At the DFT-PBE level, tetragonal Sr$_2$HfZrO$_6$ [P4/mcc, #124] ((001) biaxial strain, ε = -0.75%) shows an energy relative to the unstrained cell of 1.524 meV/atom and a mean in-plane stress, positive in tension of -2.158 GPa. At the DFT-PBEsol level, TiRuO4 [Cmmm] shows a volume of 10 Å³ per atom.